(011)-oriented BiLi7S2 surface in Pnma
functional: r2SCAN+rVV10
surface energy per unit area: 0.62 J/m^2